DFT results

When LaPd3 (Pm-3m) is measured, the band gap is 0 eV (a metal, no gap). When L12 LaPd3 (space group Pm-3m) is calculated with r2SCAN+SOC, the calculated band gap is 0.0 eV.

When Ga$_{3}$In$_{4}$As$_{4}$Sb$_{3}$ (space group No. 160) (at p = 6 GPa) is calculated with HSE, the calculated band gap is 0.9 eV.

When ordered PbCdS$_{1.75}$Se$_{0.25}$ (space group No. 156) is calculated with r2SCANh, the calculated band gap is 1.7 eV.

When ordered Cd$_{0.25}$Zn$_{0.75}$Se$_{0.125}$S$_{0.125}$Te$_{0.75}$ (space group No. 8) is calculated with WC, the calculated band gap is 0.8 eV.

When Zr$_{3}$NbMg$_{2}$C$_{2}$ (space group No. 156) (P3m1 chemical order, 17% hetero-pairs) is calculated with LDA, the calculated band gap is 0.0 eV.

When Ni$_{2}$MnFe (space group No. 25) is calculated with HSE12, the calculated band gap is 0.0 eV.

We ran HSE on Na$_{4}$TeO$_{5}$ (space group No. 79) (ε$_{biax}$ = +1% in the (110) plane) and found that its calculated band gap is 3.5 eV.

When Ti$_{6}$P$_{2}$O (space group No. 12) is calculated with HSE, the calculated band gap is 0.0 eV.